formula	symmetry	method	remark	mixing enthalpy with respect to P21/m CsH2AsO4 and P21/m CsH2PO4 [meV per atom]
Cs2H4AsPO8	Pm	PBEsol	doubtful: the cell and its end members may not have kept one structure	3.341